We ran r²SCAN+rVV10 on a Si atom (in C4H11O3Si; bonded to 3 O, and to O of the surface) of the adsorbed product of the step O-Si(OEt)3* + H2O → O-Si(OH)(OEt)2* + EtOH (earlier: Si(OEt)4 binds at O-H and loses OEt as EtOH) on a-SiO<sub>2</sub> (4.1 OH/nm²) (areal coverage of 0.69 per square nanometer) (remark: one small patch, and a learned potential made the glass; the surface is metastable, as it has a lower form; the product may have lower forms) and found that its smallest bonded Si–O distance is 1.61 Å, its maximum Si–O bond length is 1.64 Å, its silicon–oxygen bond distance to the surface is 1.64 Å and its vertical distance above the highest heavy atom of the adsorbate-free surface is 0.7 Å. When a Ga atom (bonded to 4 O; 2.83 Å from the defect) at interstitial H (charge -1; as H on metal; nearest metals Zn at 1.8 Å, In at 2.0 Å, Ga at 2.8 Å, Ga at 3.1 Å and In at 3.2 Å) in amorphous InGaZnO<sub>4</sub> is calculated with DFT (r2SCAN) (remark: not checked against measurements; a learned potential made the glass; usually not the lowest form at this charge; without the cell's charged background, about 0.2 eV higher per unit of positive charge; with the core hole its sign may differ), the initial-state contribution to the Ga 1s binding energy shift from the average over Ga atoms in the defect-free film is -0.01 eV and the ΔE<sub>B</sub>(Ga 1s, initial state) with respect to the same site in the defect-free cell is 0.18 eV.